Calculated properties

According to r2SCAN+rVV10, Ba3Fe2PbO9 (space group P-3m1) has a density of states within about 0.4 eV of the Fermi energy of 0.115 states/eV per atom, a spin polarization near EF of 71.52 % and a largest single-site spin moment (m_max) of 3.376 μB.
According to r2SCAN-L, Al₃BN₂P₂ (space group P3m1) has a density of states within about 0.4 eV of the Fermi energy of 0.041 states/eV per atom.